First-principles data

Formula  Symmetry  System  Functional  Wave-like tunneling fraction of the lattice thermal conductivity at room temperature from the Boltzmann transport equation in r2SCAN with the mass of one element altered [%]  Four-phonon scattering fraction for heat-carrying modes at room temperature from the Boltzmann transport equation with r2SCAN and an altered atomic mass for one element [%]  Λ_50 at room temperature (phonon BTE, r2SCAN, mass of one element changed) [nm]  a-axis lattice thermal conductivity κ_lat at room temperature with mass substitution on one element (r2SCAN, phonon BTE) [W m⁻¹ K⁻¹]  b-axis lattice thermal conductivity at room temperature (BTE, r2SCAN) with the atomic mass of one element changed [W m⁻¹ K⁻¹]  κ_L along c at room temperature (r2SCAN BTE, mass of one atomic species changed) [W m⁻¹ K⁻¹]
rhombohedral Lu3GaO6  R-3  temperature: 300, mass of: O, mass: 58.7  Boltzmann equation in r2SCAN, with O's mass set to 58.7  7.18  2.8  46.8  6.59  6.59  5.87
tetragonal AgCuZnSnSe4  I-4  temperature: 300, mass of: Ag, mass: 63.5  Boltzmann equation in r2SCAN+rVV10, with Ag's mass set to 63.5  5.47  28.4  83.3  2.37  2.37  2.31
trigonal Ca4Bi2O9  P-3c1  temperature: 300, grain: 20, mass of: Ca, mass: 24.3  Boltzmann equation in r2SCAN, with Ca's mass set to 24.3  8.18  3.4  74.0  6.31  6.31  5.40
tetragonal AgIn3P2Te2  P-4m2  temperature: 300, mass of: Te, mass: 32.1  Boltzmann equation in r2SCAN, with Te's mass set to 32.1  2.32  28.7  28.7  4.45  4.45  2.11
chalcopyrite BeSiAs2  I-42d  temperature: 300, mass of: Be, mass: 65.4  Boltzmann equation in r2SCAN+rVV10, with Be's mass set to 65.4  0.51  7.0  234.2  47.21  47.21  44.64
ilmenite-type magnesium metagermanate  R-3  temperature: 300, mass of: Mg, mass: 6.9  Boltzmann equation in r2SCAN, with Mg's mass set to 6.9  2.16  2.4  98.6  22.54  22.54  17.54
cubic lutetium stannate  Fd-3m  temperature: 300, mass of: Lu, mass: 44.0  Boltzmann equation in r2SCAN, with Lu's mass set to 44  18.05  8.7  56.1  4.07  4.07  4.07
Mg2SnGeP4  I-4  temperature: 300, mass of: Mg, mass: 300.0  Boltzmann equation in r2SCAN, with Mg's mass set to 300  0.28  8.2  494.0  11.65  11.65  10.77
rhombohedral Ba4HfO6  R-3c  temperature: 300, mass of: Hf, mass: 91.2  Boltzmann equation in r2SCAN, with Hf's mass set to 91.2  17.68  9.6  14.1  1.86  1.86  2.83
trigonal Mg2ZnO3  P-3m1  temperature: 300, grain: 20, mass of: Zn, mass: 112.4  Boltzmann equation in r2SCAN, with Zn's mass set to 112.4  4.42  10.0  8.8  12.36  12.36  7.27
orthorhombic LiGe2N3  Cmc21  temperature: 300, mass of: Li, mass: 40.0  Boltzmann equation in r2SCAN, with Li's mass set to 40  0.82  5.3  232.7  27.76  33.63  40.65
cubic ordered Hg0.75Zn0.25S  P-43m  temperature: 300, mass of: Zn, mass: 200.6  Boltzmann equation in r2SCAN+rVV10, with Zn's mass set to 200.6  22.44  49.4  4.5  0.74  0.74  0.74
tetragonal Ag2BeSnTe4  I-4  temperature: 300, mass of: Te, mass: 32.1  Boltzmann equation in r2SCAN, with Te's mass set to 32.1  4.13  22.4  97.6  1.85  1.85  1.66
Si2BP  I-42d  temperature: 300, mass of: B, mass: 28.0  Boltzmann equation in r2SCAN, with B's mass set to 28  0.56  3.5  226.8  128.08  128.08  125.73
trigonal GaGeO3  P-31m  temperature: 300, mass of: Ga, mass: 280.0  Boltzmann equation in r2SCAN, with Ga's mass set to 280  1.42  4.1  437.8  23.61  23.61  16.01
rhombohedral Sc3AlO6  R-3  temperature: 300, grain: 20, mass of: Al, mass: 69.7  Boltzmann equation in r2SCAN, with Al's mass set to 69.7  4.72  2.0  71.9  15.72  15.72  14.25
orthorhombic BaSi6N8  Imm2  temperature: 300, mass of: Ba, mass: 28.0  Boltzmann equation in r2SCAN, with Ba's mass set to 28  0.79  7.1  179.6  36.70  34.68  50.55
tetragonal indium monoxide  I4/mmm  temperature: 300, mass of: O, mass: 79.0  Boltzmann equation in r2SCAN+rVV10, with O's mass set to 79  1.14  7.3  90.0  20.13  20.13  13.22
wolframite InTaO4  P2/c  temperature: 300, grain: 20, mass of: In, mass: 24.3  Boltzmann equation in r2SCAN, with In's mass set to 24.3  3.00  3.0  69.6  12.25  9.66  16.47
Zn2HfO4  C2/m  temperature: 300, mass of: Zn, mass: 24.3  Boltzmann equation in r2SCAN, with Zn's mass set to 24.3  2.09  8.2  67.4  9.25  23.00  13.67
tetragonal ordered Mg0.25Hg0.25Zn0.5Se  I-42m  temperature: 300, mass of: Hg, mass: 112.4  Boltzmann equation in r2SCAN+rVV10, with Hg's mass set to 112.4  4.00  26.8  32.1  3.13  3.13  2.43
BaTi2O5  C2  temperature: 300, mass of: Ba, mass: 27.0  Boltzmann equation in r2SCAN, with Ba's mass set to 27  25.01  11.7  18.8  3.73  3.92  3.19
cubic Y2MgTe4  Fd-3m  temperature: 300, mass of: Mg, mass: 112.0  Boltzmann equation in r2SCAN, with Mg's mass set to 112  4.05  11.5  97.1  3.09  3.09  3.09
chalcopyrite cadmium silicon arsenide  -  temperature: 300, mass of: Cd, mass: 24.3  Boltzmann equation in r2SCAN, with Cd's mass set to 24.3  0.67  15.2  201.1  17.36  17.36  15.19
trigonal Y2HgO4  P-3m1  temperature: 300, mass of: Hg, mass: 50.0  Boltzmann equation in r2SCAN, with Hg's mass set to 50  2.50  6.0  28.6  8.03  8.03  6.58
tetragonal AgCu2TaSe4  P-42m  temperature: 300, mass of: Se, mass: 127.0  Boltzmann equation in r2SCAN+rVV10, with Se's mass set to 127  2.00  17.0  73.3  3.61  3.61  2.29
rhombohedral ZnInAsTe  R3m  temperature: 300, mass of: Te, mass: 79.0  Boltzmann equation in r2SCAN+rVV10, with Te's mass set to 79  0.56  15.0  189.0  14.12  14.12  11.26
ilmenite-type lithium metaarsenate  -  temperature: 300, mass of: Li, mass: 65.4  Boltzmann equation in r2SCAN, with Li's mass set to 65.4  3.54  13.3  23.2  10.39  10.39  3.06
rhombohedral ordered Hg0.2Cd0.8Te  R3m  temperature: 300, mass of: Hg, mass: 65.4  Boltzmann equation in r2SCAN+rVV10, with Hg's mass set to 65.4  6.73  40.7  42.9  2.28  2.28  1.97
tetragonal magnesium germanium arsenide  I-42d  temperature: 300, mass of: Mg, mass: 112.4  Boltzmann equation in r2SCAN, with Mg's mass set to 112.4  0.97  8.9  219.7  10.23  10.23  10.44
layered hexagonal MgMoN2  -  temperature: 300, grain: 20, mass of: Mg, mass: 96.0  Boltzmann equation in r2SCAN+rVV10, with Mg's mass set to 96  0.33  5.2  59.2  51.15  51.15  30.04
orthorhombic ordered ZnSn0.5Si0.5N2  Pmn21  temperature: 300, mass of: Si, mass: 72.6  Boltzmann equation in r2SCAN, with Si's mass set to 72.6  0.43  3.3  378.0  42.49  35.44  45.12